Computed values

1. 4H-CSi, phosphorus-vacancy pair (P_Si–V_Si), Si_h–Si_k site pair, M(q = -1) = 2 μ_B, M(q = -2) = 1 μ_B: DD-r²SCAN (remark: such values missed their lab check) reorganization energy in charge state -1, from the optimized geometry of charge state -2 0.35 eV, Huang-Rhys parameter for charge state -1, from the relaxed geometry of charge state -2 4.8, effective phonon energy at charge -1, -1/-2 configuration coordinate 66 meV, reorganization energy in charge state -2, from the optimized geometry of charge state -1 0.36 eV, Huang-Rhys parameter for charge state -2, from the relaxed geometry of charge state -1 4.6, effective phonon energy at charge -2, -1/-2 configuration coordinate 70 meV
2. cubic AsGa, carbon interstitial (C_i), M_tot = 2 μ_B at q = 0, M_tot = 1 μ_B at q = -1: r2SCAN (remark: the spin is unsure; such values missed their lab check) reorganization energy in charge state 0, from the optimized geometry of charge state -1 0.35 eV, reorganization energy in charge state -1, from the optimized geometry of charge state 0 0.45 eV
3. beta-Ga2O3 in C2/m, K on Ga's site, on the Ga site with 4 O neighbours at a mean 1.84 Å, net spin 4 μB at charge +2 and 3 μB at charge +1, in a metastable form at charge +1: DD-r²SCAN (remark: the same atoms are lower as another defect; the spin is unsure; such values missed their lab check) reorganization energy in charge state +2, from the optimized geometry of charge state +1 1.24 eV, Huang-Rhys parameter for charge state +2, from the relaxed geometry of charge state +1 31, effective phonon energy at charge +2, +2/+1 configuration coordinate 34 meV, reorganization energy in charge state +1, from the optimized geometry of charge state +2 1.36 eV, Huang-Rhys parameter for charge state +1, from the relaxed geometry of charge state +2 32, effective phonon energy at charge +1, +2/+1 configuration coordinate 37 meV
4. wurtzite GaN, indium-nitrogen pair (In_Ga–N_i), spin state with total moment 2 μB for defect charge +1 and 1 μB for defect charge 0, metastable form of the defect at charge 0: HSE06 (remark: the pair isn't bound at some charges; such values missed their lab check) reorganization energy in charge state +1, from the optimized geometry of charge state 0 1.11 eV, Huang-Rhys parameter for charge state +1, from the relaxed geometry of charge state 0 36, effective phonon energy at charge +1, +1/0 configuration coordinate 28 meV, reorganization energy in charge state 0, from the optimized geometry of charge state +1 0.87 eV, Huang-Rhys parameter for charge state 0, from the relaxed geometry of charge state +1 22, effective phonon energy at charge 0, +1/0 configuration coordinate 35 meV
5. HfO4Zr in Pc, tungsten-hydrogen pair (W_Hf–H_i), spin state with total moment 2 μB for defect charge +1 and 1 μB for defect charge 0, metastable form of the defect at charge 0: DD-r²SCAN (remark: a lower electronic state was found; such values missed their lab check) reorganization energy in charge state +1, from the optimized geometry of charge state 0 1.38 eV, Huang-Rhys parameter for charge state +1, from the relaxed geometry of charge state 0 41, effective phonon energy at charge +1, +1/0 configuration coordinate 29 meV, reorganization energy in charge state 0, from the optimized geometry of charge state +1 0.90 eV, Huang-Rhys parameter for charge state 0, from the relaxed geometry of charge state +1 32, effective phonon energy at charge 0, +1/0 configuration coordinate 22 meV
6. diamond cubic Si, platinum-antimony pair (Pt_Si–Sb_Si), M_tot = 1 μ_B at q = 0, M_tot = 0 μ_B at q = -1: HISS (remark: the spin is unsure; such values missed their lab check) reorganization energy in charge state 0, from the optimized geometry of charge state -1 0.22 eV, Huang-Rhys parameter for charge state 0, from the relaxed geometry of charge state -1 16, effective phonon energy at charge 0, 0/-1 configuration coordinate 14 meV, reorganization energy in charge state -1, from the optimized geometry of charge state 0 0.19 eV, Huang-Rhys parameter for charge state -1, from the relaxed geometry of charge state 0 12, effective phonon energy at charge -1, 0/-1 configuration coordinate 16 meV
7. cassiterite (O2Sn), cobalt at the tin position (Co_Sn), M_tot = 2 μ_B at q = +1, M_tot = 1 μ_B at q = 0: DD-r²SCAN (remark: the spin is unsure; such values missed their lab check) reorganization energy in charge state +1, from the optimized geometry of charge state 0 0.52 eV, Huang-Rhys parameter for charge state +1, from the relaxed geometry of charge state 0 11, effective phonon energy at charge +1, +1/0 configuration coordinate 35 meV, reorganization energy in charge state 0, from the optimized geometry of charge state +1 0.55 eV, Huang-Rhys parameter for charge state 0, from the relaxed geometry of charge state +1 11, effective phonon energy at charge 0, +1/0 configuration coordinate 38 meV
8. wurtzite OZn, rhenium at the zinc position (Re_Zn), M_tot = 2 μ_B at q = +3, M_tot = 3 μ_B at q = +2: r2SCAN (remark: such values missed their lab check) reorganization energy in charge state +3, from the optimized geometry of charge state +2 1.16 eV, Huang-Rhys parameter for charge state +3, from the relaxed geometry of charge state +2 47, effective phonon energy at charge +3, +3/+2 configuration coordinate 21 meV, effective phonon energy at charge +2, +3/+2 configuration coordinate 20 meV
9. cubic C in Fd-3m, substitutional zirconium dopant (Zr_C), M_tot = 1 μ_B at q = +1, M_tot = 0 μ_B at q = 0: r2SCAN (remark: such values missed their lab check) reorganization energy in charge state +1, from the optimized geometry of charge state 0 0.20 eV, Huang-Rhys parameter for charge state +1, from the relaxed geometry of charge state 0 5.6, effective phonon energy at charge +1, +1/0 configuration coordinate 36 meV, reorganization energy in charge state 0, from the optimized geometry of charge state +1 0.28 eV, Huang-Rhys parameter for charge state 0, from the relaxed geometry of charge state +1 6.9, effective phonon energy at charge 0, +1/0 configuration coordinate 40 meV
10. BN in F-43m, interstitial N, net spin 2 μB at charge +1 and 1 μB at charge 0: HSE06 (remark: such values missed their lab check) reorganization energy in charge state +1, from the optimized geometry of charge state 0 0.66 eV, Huang-Rhys parameter for charge state +1, from the relaxed geometry of charge state 0 6.1, effective phonon energy at charge +1, +1/0 configuration coordinate 98 meV, reorganization energy in charge state 0, from the optimized geometry of charge state +1 0.70 eV, Huang-Rhys parameter for charge state 0, from the relaxed geometry of charge state +1 6.3, effective phonon energy at charge 0, +1/0 configuration coordinate 104 meV
11. wurtzite AlN in P63mc, Ca on Al's site next to a vacancy of N, net spin 0 μB at charge +2 and 1 μB at charge +1: HISS (remark: such values missed their lab check) reorganization energy in charge state +2, from the optimized geometry of charge state +1 1.22 eV, Huang-Rhys parameter for charge state +2, from the relaxed geometry of charge state +1 31, effective phonon energy at charge +2, +2/+1 configuration coordinate 34 meV, reorganization energy in charge state +1, from the optimized geometry of charge state +2 1.29 eV, Huang-Rhys parameter for charge state +1, from the relaxed geometry of charge state +2 30, effective phonon energy at charge +1, +2/+1 configuration coordinate 39 meV
12. diamond-cubic Ge in Fd-3m, Bi on Ge's site next to C on Ge's site, net spin 1 μB at charge 0 and 0 μB at charge -1: DD-r²SCAN (remark: such values missed their lab check) reorganization energy in charge state 0, from the optimized geometry of charge state -1 0.13 eV, Huang-Rhys parameter for charge state 0, from the relaxed geometry of charge state -1 7.0, effective phonon energy at charge 0, 0/-1 configuration coordinate 18 meV, effective phonon energy at charge -1, 0/-1 configuration coordinate 16 meV, FWHM at 0 K of the luminescence from hole capture by a centre of charge -1 0.12 eV
13. beta-Si3N4 in P63/m, Al on Si's site next to O on N's site, on the N site with 3 Si neighbours at a mean 1.73 Å, net spin 0 μB at charge 0 and 1 μB at charge -1: DD-r²SCAN (remark: one charge is never the lowest (negative U); such values missed their lab check) reorganization energy in charge state 0, from the optimized geometry of charge state -1 3.49 eV
14. baddeleyite (O2Zr), arsenic at the oxygen position (As_O), at the O site with 3 Zr neighbors (average distance 2.09 Å), spin moment 0 μB in the +7 charge state and 1 μB in the +6 charge state: HISS (remark: it has rearranged away from the named sites; one charge is never the lowest (negative U); an unsure charge correction; such values missed their lab check) reorganization energy in charge state +7, from the optimized geometry of charge state +6 2.53 eV, reorganization energy in charge state +6, from the optimized geometry of charge state +7 2.16 eV
15. InGaZnO4 in P2/m, Hf on In's site next to interstitial F, with its cations ordered, on the In site with 6 O neighbours at a mean 2.19 Å, net spin 1 μB at charge +1 and 0 μB at charge 0, in a metastable form at charge +1: DD-r²SCAN (remark: from an extrapolated curve; such values missed their lab check) reorganization energy in charge state +1, from the optimized geometry of charge state 0 1.05 eV
16. hexagonal La2O3, nitrogen at the oxygen position (N_O), spin state with total moment 1 μB for defect charge +6 and 0 μB for defect charge +5, metastable form of the defect at charge +5: HSE06 (remark: it has rearranged away from the named sites; one charge is never the lowest (negative U); an unsure charge correction; from an extrapolated curve; such values missed their lab check) reorganization energy in charge state +6, from the optimized geometry of charge state +5 1.48 eV, Huang-Rhys parameter for charge state +6, from the relaxed geometry of charge state +5 42
17. monoclinic HfO2, tungsten-hydrogen pair (W_Hf–H_i), spin state with total moment 2 μB for defect charge -1 and 1 μB for defect charge -2, metastable form of the defect at charge -2: r2SCAN (remark: one charge would lose its carrier to a band; from an extrapolated curve; such values missed their lab check) reorganization energy in charge state -2, from the optimized geometry of charge state -1 0.78 eV, Huang-Rhys parameter for charge state -2, from the relaxed geometry of charge state -1 26
18. cubic MgO in Fm-3m, tin at the magnesium position (Sn_Mg), M_tot = 1 μ_B at q = +1, M_tot = 0 μ_B at q = 0: HISS (remark: one charge is never the lowest (negative U); such values missed their lab check) reorganization energy in charge state +1, from the optimized geometry of charge state 0 1.49 eV, Huang-Rhys parameter for charge state +1, from the relaxed geometry of charge state 0 19, effective phonon energy at charge +1, +1/0 configuration coordinate 75 meV, reorganization energy in charge state 0, from the optimized geometry of charge state +1 1.54 eV, Huang-Rhys parameter for charge state 0, from the relaxed geometry of charge state +1 19, effective phonon energy at charge 0, +1/0 configuration coordinate 77 meV
19. alpha-quartz SiO2 in P3221, F on O's site next to a vacancy of O, net spin 0 μB at charge +3 and 1 μB at charge +2, in a metastable form at charge +2: DD-r²SCAN (remark: one charge is never the lowest (negative U); the pair isn't bound at some charges; an unsure charge correction; such values missed their lab check) reorganization energy in charge state +3, from the optimized geometry of charge state +2 2.38 eV
20. rutile O2Ti, gold at the titanium position (Au_Ti), spin moment 1 μB at q = 0, 0 μB at q = -1, metastable structure at q = 0 and -1: HSE06 (remark: one charge is never the lowest (negative U); depends on the cell's size; a lower state was found; such values missed their lab check) reorganization energy in charge state 0, from the optimized geometry of charge state -1 0.89 eV, Huang-Rhys parameter for charge state 0, from the relaxed geometry of charge state -1 17, effective phonon energy at charge 0, 0/-1 configuration coordinate 45 meV, reorganization energy in charge state -1, from the optimized geometry of charge state 0 0.86 eV, Huang-Rhys parameter for charge state -1, from the relaxed geometry of charge state 0 16, effective phonon energy at charge -1, 0/-1 configuration coordinate 45 meV
21. quartz-type GeO2, phosphorus at the germanium position (P_Ge), M_tot = 1 μ_B at q = 0, M_tot = 0 μ_B at q = -1: DD-r²SCAN (remark: one charge is never the lowest (negative U); such values missed their lab check) reorganization energy in charge state 0, from the optimized geometry of charge state -1 1.37 eV, Huang-Rhys parameter for charge state 0, from the relaxed geometry of charge state -1 46, effective phonon energy at charge 0, 0/-1 configuration coordinate 25 meV, reorganization energy in charge state -1, from the optimized geometry of charge state 0 1.40 eV, Huang-Rhys parameter for charge state -1, from the relaxed geometry of charge state 0 45, effective phonon energy at charge -1, 0/-1 configuration coordinate 27 meV
22. hafnon (HfO4Si), antimony at the hafnium position (Sb_Hf), M_tot = 0 μ_B at q = +1, M_tot = 1 μ_B at q = 0: r2SCAN (remark: one charge is never the lowest (negative U); such values missed their lab check) reorganization energy in charge state +1, from the optimized geometry of charge state 0 1.19 eV, Huang-Rhys parameter for charge state +1, from the relaxed geometry of charge state 0 20, effective phonon energy at charge +1, +1/0 configuration coordinate 52 meV, reorganization energy in charge state 0, from the optimized geometry of charge state +1 1.30 eV, Huang-Rhys parameter for charge state 0, from the relaxed geometry of charge state +1 23, effective phonon energy at charge 0, +1/0 configuration coordinate 51 meV
23. cubic O3Y2 in Ia-3, hafnium at the yttrium position (Hf_Y), Y site with O coordination number 6 and average bond distance 2.28 Å, supercell moment 1 μB for charge 0, 0 μB for charge -1, metastable atomic arrangement for charge -1: r2SCAN (remark: a lower electronic state was found; one charge would lose its carrier to a band; such values missed their lab check) reorganization energy in charge state 0, from the optimized geometry of charge state -1 0.77 eV, Huang-Rhys parameter for charge state 0, from the relaxed geometry of charge state -1 19, effective phonon energy at charge 0, 0/-1 configuration coordinate 33 meV, reorganization energy in charge state -1, from the optimized geometry of charge state 0 0.52 eV, Huang-Rhys parameter for charge state -1, from the relaxed geometry of charge state 0 12, effective phonon energy at charge -1, 0/-1 configuration coordinate 28 meV
24. 2H-Se2W in P6_3/mmc, hydrogen interstitial (H_i), M_tot = 0 μ_B at q = +1, M_tot = 1 μ_B at q = 0: HSE06 (remark: from an extrapolated curve; such values missed their lab check) reorganization energy in charge state 0, from the optimized geometry of charge state +1 0.20 eV, Huang-Rhys parameter for charge state 0, from the relaxed geometry of charge state +1 16